Calculated properties

| Formula | Symmetry | Theory | Remark | E_mix (ref. SrAu₂SnSe₄ and SrAu₂SnS₄, both I222) [meV per atom] |
|---|---|---|---|---|
| SrAu2SnSeS3 | P1 | GGA-PBEsol | doubtful: the cell and its end members may not have kept one structure | 2.359 |
| Au₂SSe₃SnSr | P1 | GGA-PBEsol | doubtful: the cell and its end members may not have kept one structure | 1.323 |